single Ru adatom on W(110) with Mg in a quarter of its top layer by r²SCAN+rVV10 (remark: the added element's arrangement is assumed) → distance to the nearest W atom (at its lowest site) 2.43 Å, height above the clean surface's outermost atom (at its lowest site) 1.07 Å, Bader charge (at its lowest site) -0.96 e, magnitude of its Hirshfeld spin moment (at its lowest site) 0.00 μB